Computed values

crystal & space group & case & functional & remark & result & measured \\
\hline
Ba2Yb(BO3)2Cl & P21/m & (001) surface, ending in Ba over Cl, from the bulk band edges & hybrid DFT (HSE06) & - & electron affinity 0.93 eV & - \\
(001)-oriented As1 Nd1 O1 Ru1 surface & P4/nmm, No. 129 & outermost layer As, subsurface 2 Ru & DFT (r2SCAN) & - & workfunction 5.08 eV & - \\
Nb2 S9 & P$\bar{1}$, No. 2 & As at the S position, 2i site at (0.01, 0.58, 0.79) & r2SCAN+rVV10 with HSE06 band edges & - & number of unpaired electrons (q = 0) 1; number of unpaired electrons (q = -1) 0.00 & - \\
In2 Se1 Te2 & Cc, No. 9 & Te on the In site, Wyckoff position 4a (0.05, 0.26, 0.51) & r2SCAN+rVV10 with HSE06 band edges & - & (2+/+) double donor level above the valence band 0.04 eV; (2+/+) double donor level below the conduction band 1.65 eV; (0/−) acceptor level above the valence band 0.86 eV; (0/−) acceptor level below the conduction band 0.83 eV; (−/2−) double acceptor level above the valence band 1.58 eV; (−/2−) double acceptor level below the conduction band 0.10 eV & - \\
(0001)-oriented tungsten diselenide surface & P6$_{3}$mc, No. 186 & outermost layer Se, subsurface W, Se and Se, from the bulk band edges & r2SCAN+rVV10 & - & electron affinity 3.95 eV & WSe2 (P63/mmc): electron affinity 4 eV (n-type) \\
CdZn2Te3 & Cc & self-trapped hole & r2SCAN+rVV10 & no self-trapped carrier was found & polaron self-trapping energy 0.00 eV & - \\
(10$\bar{1}$0)-oriented Mg1 O8 Zn7 surface & P3m1, No. 156 & outermost layer MgZnO$_{2}$, subsurface Zn$_{2}$O$_{2}$, from the bulk band edges & hybrid DFT (HSE06) & - & electron affinity 3.69 eV & - \\
tin(II) hydrogen phosphate & P2$_{1}$/c, No. 14 & - & r2SCAN+rVV10 & - & exfoliation energy of the unrelaxed monolayer 56.7 meV/Å^2; d$_{interlayer}$ (bulk) 6.72 angstrom; shortest interlayer contact distance d$_{min}$ 1.54 angstrom & - \\
Sc3GaO6 & R-3 & Ni on Sc's site, in the growth that favours it most & r2SCAN with HSE06 band edges & - & E$_{form}$ at the VBM (q = -3) 14.59 eV & - \\
(111)-oriented half-Heusler TiCoAs surface & - & outermost layer As, subsurface Co, from the bulk band edges & hybrid DFT (HSE06) & - & ionization potential 5.69 eV & - \\
bismuth tantalate & Pnna, No. 52 & Sn at the Bi position, at the chemical potential limit most favorable to the defect & r2SCAN with HSE06 band edges & further charges may be stable & defect formation energy at mid-gap 1.05 eV & - \\
anatase TiO2 & I41/amd & vacancy of O next to interstitial H & hybrid DFT (HSE06) & - & binding energy (isolated defects minus complex) for Fermi level at the host's own trapped hole's level -0.16 eV; binding energy (isolated defects minus complex) for Fermi energy at mid-gap -0.16 eV & - \\